First-principles data

According to r2SCAN, Y12Ni6Pt in Im-3, no. 204 has a 4d-projected local density of states at the Fermi level per eV per yttrium atom of 0.98, a 3d-projected local density of states at the Fermi level per eV per nickel atom of 0.44 and a 5d-projected local density of states at the Fermi level per eV per platinum atom of 0.097.